monoclinic C6H7N3O3 in P2_1/c, monoclinic by rVV10 (remark: doubtful) -> direction-averaged hole mass m_h (harmonic mean) 5.078 m0